Task: estimate the WC result for Sc₆Zn₆SnSi₂ [C2/m] (remark: doubtful: it includes the strain energy of another functional's geometry).
Answer: energy of mixing from Sc2Zn2Sn and Sc2Zn2Si in the Cmmm structure 11.10 meV/atom